Calculated properties

compound	system	theory	remark	QTAIM charge of the molecule [e]	longest intramolecular bond length [Å]	Δr_max of the host atoms [Å]	glass strain energy [eV]
GeSe (amorphous)	one H2O molecule, transition-state structure in one cell's limiting constriction, whose centre lies 2.62 Å from the nearest atom of the undistorted network, shortest contact 2.33 Å from guest H to host Se	r²SCAN+rVV10	a learned potential made the glass	-0.08	0.977	0.46	0.27